Simulation summary

## HgZnSe₂ (space group R3m, rhombohedral)
r²SCAN+rVV10 results
calculated band-gap energy: 0.23 eV

## SrCaTi₂O₆ (space group Cmcm, orthorhombic)
r2SCAN meta-GGA results
volume: 11.6 Å^3/atom

## LiLaBi₃ (space group Pbcm, orthorhombic)
r²SCAN+rVV10 results
net spin moment: 0.00 Bohr magnetons per atom

## NaBC4N4 (space group Fd-3m), (331) surface
r2SCAN meta-GGA results
surface energy γ: 0.18 J/m2

## MnNi₃Ga (space group Amm2, orthorhombic)
r2SCAN meta-GGA results
largest atom-resolved magnetic moment: 3.58 μ_B
volume magnetization μ0M: 0.94 T
spin polarization ratio at the Fermi energy (absolute value): 2 %
energy change from FM to the most stable non-FM ordering: 4 meV per magnetic atom

## Rb₄CdP₂ (space group R3̄m, rhombohedral)
r²SCAN+rVV10 results
density: 3.09 g/cm^3
energy relative to the most stable decomposition products: -63 meV atom⁻¹
crystal binding energy relative to isolated atoms: 2.11 eV/atom

## Ga2SnO4 (space group Ama2)
HSE06 hybrid DFT results
net spin moment: 0.00 Bohr magnetons per atom

## In₂AlP₃ (space group I4̄m2, tetragonal)
r²SCAN+rVV10 results
modulus of rigidity (G): 39 GPa
modulus of elasticity: 99 GPa

## BaY₂Se₄ (space group Pnma, orthorhombic)
a fit to the RPA's screening (on r²SCAN's bands) results
inverse screening length: 1.22 Å⁻¹

## SrAl2O4 (space group P21), neutral Al vacancy
r²SCAN+rVV10 results
change in total supercell magnetisation on introducing a vacancy: 1 μ_B

## ZrTa2B4 (space group Immm), (015) surface
r2SCAN meta-GGA results
work function φ: 4.47 eV

## BaAu4Sn12 (space group Im-3)
r2SCAN meta-GGA results
density: 8.64 g/cm^3
energy relative to the most stable decomposition products: -6 meV atom⁻¹
crystal binding energy relative to isolated atoms: 3.46 eV/atom
DOS at EF: 0.33 per eV per atom

## BaGaF₅ (space group P2₁2₁2₁, orthorhombic)
r2SCAN meta-GGA results
net spin moment: 0.00 Bohr magnetons per atom

## Ag₂Al₂Te₃S (space group C2, monoclinic)
derived from a search for surface states (r²SCAN+rVV10) results
remark: may differ on a face or cut of like energy
surface band gap as a percentage of the bulk gap at the semi-local level: 100 %

## GdScO₃ (space group Pnma, orthorhombic)
HSE06 hybrid DFT results
remark: the magnetic order is undecided
net spin moment: 0.00 Bohr magnetons per atom

## SrCaSn (space group Pnma, orthorhombic)
optB86b-vdW results
calculated band-gap energy: 0.31 eV

## FeCo₃Ga₂ (space group P4/mmm, tetragonal)
r2SCAN meta-GGA results
net spin moment: 0.87 Bohr magnetons per atom

## Ag₂GeTe₂S (space group Cmc2₁, orthorhombic)
r2SCAN meta-GGA results
r2SCAN electronic dielectric constant: 11.99

## BaZn(CO3)2 (space group R-3)
r²SCAN, harmonic results
lowest zone-center optical phonon frequency from r2SCAN (imaginary modes shown as negative): -46 1/cm
highest Γ-point phonon frequency without LO-TO splitting (r2SCAN): 1413 1/cm
r2SCAN frequency of the softest cell-doubling mode (imaginary shown as negative): -38 1/cm
largest imaginary phonon frequency (r2SCAN, given as negative, 0 if none): -46 1/cm
max. phonon freq. (r2SCAN): 1552 1/cm

## NbFeAl (space group Cmcm, orthorhombic)
r2SCAN meta-GGA results
density: 6.68 g/cm^3
energy relative to the most stable decomposition products: 6 meV atom⁻¹
crystal binding energy relative to isolated atoms: 5.20 eV/atom
DOS at EF: 0.89 per eV per atom

## HoPd₃S₄ (space group Pm3̄n, cubic)
r2SCAN meta-GGA results
remark: 4f moments left out
net spin moment: 0.00 Bohr magnetons per atom

## ReGa₂ (space group P6₂22, hexagonal), ISPIN = 1
r2SCAN meta-GGA results
density: 12.48 g/cm^3
crystal binding energy relative to isolated atoms: 4.44 eV/atom
DOS at EF: 0.604 per eV per atom

## Ag₂SiS₃ (100) surface (space group P2₁/c, monoclinic)
r²SCAN+rVV10 results
surface energy γ: 0.46 J/m2

## Ba₂AsS₃I (111) surface (space group Pnma, orthorhombic)
r²SCAN+rVV10 results
surface energy γ: 0.43 J/m2

## Sr₄AuZn₃ (104) surface (space group P4/mmm, tetragonal)
r2SCAN meta-GGA results
ΔE_ads of undissociated N₂ at the r²SCAN level: -0.97 eV

## Ca₄Zr₃O₁₀ (space group Pbca, orthorhombic)
HSE06 hybrid DFT results
calculated band-gap energy: 5.68 eV

## LaNi₂B₂ (space group C2/c, monoclinic)
r2SCAN meta-GGA results
density: 7.03 g/cm^3
energy relative to the most stable decomposition products: 21 meV atom⁻¹
crystal binding energy relative to isolated atoms: 5.60 eV/atom
DOS at EF: 0.47 per eV per atom

## Ta2NbTe6 (space group C2/m)
r²SCAN+rVV10 results
density: 8.42 g/cm^3
energy relative to the most stable decomposition products: -5 meV atom⁻¹
crystal binding energy relative to isolated atoms: 4.75 eV/atom
DOS at EF: 0.36 per eV per atom

## PbZr₇O₈Se₈ (space group R3, rhombohedral), ISPIN = 1
r²SCANh results
formation energy per atom: -2.39 eV/atom

## Hg7In32WSe24 (space group P1)
r²SCAN+rVV10 results
density: 6.59 g/cm^3
energy relative to the most stable decomposition products: 140 meV atom⁻¹
crystal binding energy relative to isolated atoms: 2.91 eV/atom
DOS at EF: 0.11 per eV per atom

## Li2Rh2C (space group P4/mmm), face: (0 0 1)
r²SCAN, with faces that a learned potential relaxed and DFT didn't results
formation energy of a 5 nm nanoparticle from MLIP-relaxed slabs (no DFT relaxation): -0.014 eV/atom

## Ti2Si (space group I4/mcm), (312) surface
DFT (PBEsol) results
surface energy γ: 2.43 J/m2